Simulation summary

With HSE06-D3(BJ) on r2SCAN+rVV10 geometries, we obtain for a bilayer of GaSe-type Ga2SeTe (Se-Ga-Ga-Te from the bottom) in AbbA BccB stacking (bottom-up stacking notation, uppercase anions) (remark: not checked against measurements) an out-of-plane potential difference (top minus bottom, in vacuum) of 636.0 mV.
With PBEsol ΔSCF on r2SCAN+rVV10 geometries, we obtain for an N atom (bonded to 2 C and Hf, and to Ga of the surface; N-C 1.49 to 1.50 Å, N-Hf 2.22 Å, N-surface Ga 2.02 Å) of intact adsorbed Hf(NMe2)4 on bare β-Ga2O3(010) (coverage 0.73 per nm²) (remark: its lab check passed, but had no case like this; the surface is metastable, as it has a lower form; partly dissociated, with a bond stretched by over 18%; a bond of the surface opens) a N 1s core-level binding energy (CLBE, from the surface's pre-adsorption vacuum level, aligned to one measured peak) of 404.98 eV.
With LAK on r2SCAN geometries, we obtain for an O atom (bonded to 1 Ga and 3 Zn; 3.44 Å from the defect) at interstitial H (charge -1; as a hydroxyl; nearest metals Zn at 2.5 Å, Ga at 2.6 Å, Ga at 2.6 Å, Zn at 2.7 Å and Zn at 2.9 Å) in a-Ga-Zn-O (cation ratio Ga:Zn = 1:1) (remark: such values missed their lab check; a learned potential made the glass; metals trap two of the electrons) a ¹⁷O quadrupole coupling constant (C_Q) of -2.66 MHz.
Calculations on an O atom (bonded to 4 In at 2.09 to 2.35 Å) in amorphous In-Ga-Zn-O (In:Ga:Zn = 5:1:6) (pristine structure from quench run 6) with r2SCAN with semicore states (remark: such values missed their lab check; a learned potential made the glass) yield a ¹⁷O quadrupole coupling constant (C_Q) of 3.13 MHz.
Calculations on an O atom (bonded to 4 Al at 1.83 to 2.09 Å; 4.0 Å from the defect's centre; 3.8 Å into the amorphous Al2O3 from the electrode's outer plane) at an O vacancy (3.8 Å into the amorphous Al2O3 from the electrode's outer plane) in a stack of amorphous Al2O3 between W(110) electrodes with 6.2 more O per nm² with LAK ΔSCF on r2SCAN geometries (remark: atoms' shifts narrowly missed their lab check; one small model of the interface; the stack has a lower, rebuilt form; includes a wider rearrangement of the stack; a lower structure may be missing; the shift's zero is unsure by a few tenths of an eV) yield a ΔEB(O 1s) relative to the mean EB 3 to 5.5 Å from the metal in amorphous Al2O3 without the defect of 0.53 eV.
With DFT (r2SCAN), we obtain for InN in the P63mc structure containing 4.5×10²⁰ tellurium impurities per cubic centimeter on 1.39% of the nitrogen lattice positions (periodic dopant array, charge state q = 0, cell fixed to the undoped r2SCAN lattice, local symmetry 3m) (remark: not checked against measurements) a mean NN distance dNN of Te of 2.694 angstrom, a length of the shortest bond to tellurium of 2.685 angstrom, a largest distance from Te to a nearest neighbor of 2.720 angstrom, a Te off-center displacement of 0.10 angstrom and a mean undoped-host bond length at the substitution site of 2.163 angstrom.
Calculations on the reaction Al(CH3CH(CH2)CH3)(Me-amd)* → Al(Me-amd)* + CH3CH(CH2)CH3* on Al/Cu-terminated η2-CuAl(001) (axes b < c < a) (Me-amd: N,N'-dimethylacetamidinate) with r2SCAN+rVV10//rev-vdW-DF2 (remark: the same calculation in rev-vdW-DF2 missed its lab check; a much lower path may exist) yield a reaction barrier measured from the adsorbed reactant of 1.68 eV.
Calculations on Zn interstitial at the Al-core 30° Shockley partial dislocation in AlSb (F-43m, no. 216) (Burgers vector 1/6⟨112⟩, line along ⟨110⟩, glide plane (111), core structure: glide set, with its core atoms paired along the line, one defect per 17.5 Å of line) with DFT (r2SCAN) (remark: this method missed its lab check in Si) yield a defect–dislocation binding energy for q = 0, positive for attraction of 0.43 eV, a defect–dislocation binding energy for q = +2, positive for attraction of 1.24 eV and a defect–dislocation binding energy for q = +1, positive for attraction of 0.66 eV.
Calculations on an In atom (bonded to 6 O at 2.11 to 2.35 Å) in amorphous In-Ga oxide (In:Ga = 1:5) (defect-free, quenched sample 4) with r2SCAN with semicore states (remark: such values missed their lab check, which had only other elements; a learned potential made the glass) yield a ¹¹⁵In nuclear quadrupole coupling constant (C_Q) of 200 MHz.
Calculations on the gas-phase protolysis Rh(NH2)Cl2 + NH3 → Rh(NH2)2Cl + HCl with collision-limit rate theory on PW6B95-D3(BJ)//ωB97X-D3(BJ) (remark: the same calculation in ωB97M-V missed its lab check on rates; no saddle was found, and the real rate may be far lower; needs a change of spin, so may be far slower; the pair may be trapped as a complex; a second search found a slower path, over a saddle) yield a log10 k (upper bound, k in cm³ molecule⁻¹ s⁻¹, singlet path, high-pressure limit, 100 °C) of -15.7, a log10 k (upper bound, k in cm³ molecule⁻¹ s⁻¹, singlet path, high-pressure limit, 200 °C) of -14.5, a log10 k (upper bound, k in cm³ molecule⁻¹ s⁻¹, singlet path, high-pressure limit, 300 °C) of -13.7 and a log10 k (upper bound, k in cm³ molecule⁻¹ s⁻¹, singlet path, high-pressure limit, 400 °C) of -13.1.
With r2SCAN+rVV10, we obtain for the band of the torsion of CH3 bonded to N (mixed with the skeletal bend at Hf bonded to three N and Si; rock of CH3 bonded to N; 4 modes per cell) at the reacting site after the step Si-H* + Hf(NMe2)4 → Si-Hf(NMe2)3* + HNMe2 on 4H-SiC(0001) surface with each topmost Si atom terminated by one H (simulation cell of 1.0 nm²) (remark: not checked against measurements; the product may have lower forms) a surface-normal component of the infrared intensity per cell of 22 km/mol.
With hybrid DFT (HSE06), we obtain for a defect pair of a missing aluminum atom and a germanium-for-aluminum substitution in 2H-AlN (charge +1, spin 3/2, about Cs symmetry, nucleus: Al with 4 N at 1.87 to 1.90 Å, 4.61 Å from the atom with the most spin) a ²⁷Al nuclear quadrupole coupling constant (NQCC) of 4.52 MHz, a ηQ of 0.03, an atomic spin population (Voronoi partitioning) of -0.002 electrons, a s-orbital spin population in the atom's PAW sphere of -0.003 electrons, a net p-electron spin within the atom's projector augmented-wave sphere of -0.006 electrons and an atomic d spin population ρd (PAW sphere) of 0.004 electrons.
Calculations on the reaction OH* + H2S → SH* + H2O (surface group's replacement) on amorphous InGaZnO4 surface with 6.9 OH groups per square nanometer (simulation cell of area 1.16 nm²) with rev-vdW-DF2//r2SCAN+rVV10 (remark: not checked against measurements; a higher saddle may lie on the way; one patch of a glass that a learned potential made; other bonds change too; the saddle covers only a later part of the step) yield an activation barrier (largest energy increase from a minimum to a saddle) of 0.41 eV, a transition-state energy relative to the separated reactants of -0.34 eV and a largest energy rise from any state to any later state along the reaction coordinate, including product desorption of 0.96 eV.
With DFT (LDA), we obtain for polar orthorhombic (Pca21) HfO2 with Sr on 6.25% of the cation sites and compensating vacancies on 3.12% of the O sites ((111) film with εxx = εyy = 0% in the film plane, one Hf30Sr2O62 SQS supercell, homogeneous reversal via space group Pbcm, O atoms traversing the cation planes) (remark: the same calculation in r2SCAN+rVV10 missed its lab check; real films switch at far lower fields) an ideal coercive field from the steepest point of the switching energy profile, forward of 20.1 MV/cm and an intrinsic coercive field from max. dE/dP along the path, backward switching of 19.0 MV/cm.
Calculations on a V_O–N complex (2 N in place of 2 O next to the vacancy) near the a-SiO2/a-InGaZnO4 interface in model 2 (0.5 angstroms inside the InGaZnO4 (amorphous) from interface 2) with HISS (remark: one site in one model; involves a charge at which two N have bonded as N2 or its anion; a nearby site is lower; a lower state of another sort isn't counted; the defect moves or rebonds away from this site; includes a wider rearrangement of the stack; an unsure charge correction; the same calculation in HSE06 missed its lab check) yield a thermodynamic transition level ε(+3/0) relative to the valence band maximum of amorphous InGaZnO4 of 2.55 eV.
Calculations on a chromium-for-germanium substitution in tetragonal GeO2 (charge +1, spin 1/2, about D2h symmetry, nucleus: Ge with 6 O at 1.87 to 1.96 Å, 3.46 Å from the atom with the most spin, mean of 4 alike) with DD-PBE0 on HSE06 geometries (remark: the isotropic part lacks core polarization) yield an isotropic ⁷³Ge hyperfine constant of -3.12 MHz and a ⁷³Ge axial hyperfine parameter b (defined by A∥ = a + 2b) of -0.25 MHz.
Calculations on the recoil ejection of TiO from the surface of (100) surface of TiN, initially bare, with 8.4 oxygen atoms added per square nanometer (E_kick = 13.85 eV away from the surface along its normal, on TiO as a whole incl. bridging ligands, single run, 5 Ti-N and 1 O-Ti anchoring bonds, Ti 1.80 Å below the topmost atom, 0.71 nm² cell, 0 K) with r2SCAN molecular dynamics yield a ΔE_pot at 8.37 fs of 1.51 eV, a ΔE_pot at 17.6 fs of 4.05 eV, a ΔE_pot at 28.06 fs of 6.14 eV, a ΔE_pot at 39.82 fs of 6.81 eV, a ΔE_pot at 52.42 fs of 6.80 eV and a ΔE_pot at 67.57 fs of 7.60 eV.
With HSEsol, we obtain for B on Si's site next to interstitial K in alpha-quartz SiO2 (P3221) (in its lowest form at each charge) (remark: depends on the cell's size; not checked against measurements) a pressure coefficient of the (+1/0) transition level relative to the valence band maximum of -67 meV/GPa and a pressure coefficient of EC − ε(+1/0) of 171 meV/GPa.
Calculations on a Zn atom (bonded to 5 O; 3.96 Å from the defect) at interstitial H (charge +1; as a hydroxyl; nearest metals Zn at 2.4 Å, Zn at 2.4 Å, Zn at 2.5 Å, Zn at 2.5 Å and In at 3.0 Å) in a-In-Zn-O (cation ratio In:Zn = 1:3) with DFT (r2SCAN) (remark: such values missed their lab check; a learned potential made the glass; includes a lasting rearrangement of the glass) yield a C_Q (e²qQ/h) of ⁶⁷Zn of 27.9 MHz and an asymmetry parameter η of the electric field gradient tensor of 0.32.
Calculations on intact adsorbed aniline on (100)-oriented Si0.5Ge0.5 with a bare surface (tilted dimers, p(2×2) superstructure) (θ = 0.82 nm⁻²) with r2SCAN on r2SCAN+rVV10 geometries (remark: one random arrangement of the alloy) yield a vacuum-level shift upon adsorption (vs. the adsorbate-free surface) of -0.96 eV.
Calculations on W-site Y in amorphous Ru46W28N26 (average over sites) with DFT (r2SCAN) (remark: not checked against measurements; a learned potential made the glass; only 2 sites gave a value) yield a substitutional formation energy referenced to bulk Y and bulk W of -1.45 eV.
Calculations on the reaction O-AlEt2* + H2O → O-AlEt(OH)* + C2H6 (co-reactant's ligand exchange; following O-H* + AlEt3 → O-AlEt2* + C2H6; the grafted Al is bonded to one O and one OH of the surface) on hydroxylated hexagonal La2O3(0001), with 10.0 OH per nm² (1.20 nm² cell) with r2SCAN+rVV10 (remark: not checked against measurements) yield an energy of adsorption before reaction, with negative values for bound states of -0.81 eV, an E_rxn (separated products vs. separated reactants) of -1.38 eV, an overall reaction energy at the best site found, separated reactants to separated products of -2.02 eV, a ΔE_rxn from the separated reactants to the adsorbed products, prior to desorption of -1.75 eV and a product desorption energy of 0.37 eV.
With HSE06 on r2SCAN geometries, we obtain for an O atom (bonded to 2 In and 2 Zn; 2.49 Å from the defect) at an O vacancy with one H 3.5 Å away (charge -1; as H on metal; the missing O was bonded to 3 In and 1 Zn; the metals nearest to the vacant site are In at 1.9 Å, In at 2.2 Å, In at 2.2 Å, In at 2.4 Å and Zn at 2.9 Å) in amorphous In-Ga-Zn-O (In:Ga:Zn = 4:2:3) (remark: such values missed their lab check; a learned potential made the glass; it may ionize in a larger cell; metals trap two of the electrons, and in HSE06 such forms are almost never as stable as charge +1; the sign means little, as η is near 1) a ¹⁷O quadrupole coupling constant (C_Q) of 3.06 MHz.
With HISS, we obtain for a near-interface Ge vacancy in HfO2/Ge(001) (1.8 Å inside the Ge at interface 1, the upper (001) face against HfO2, a site bonded to 4 Ge, Fermi level at Ge VBM, with Ge as reservoir) (remark: one site in one model; includes a wider rearrangement of the stack; not converged with the cell's size; not checked against measurements) a defect formation energy in charge state +1 of -1.27 eV, a defect formation energy in charge state 0 of 1.13 eV, a defect formation energy in charge state -1 of 1.40 eV, a defect formation energy in charge state -2 of 2.02 eV, a defect formation energy in charge state -3 of 4.55 eV and a defect formation energy in charge state -4 of 5.99 eV.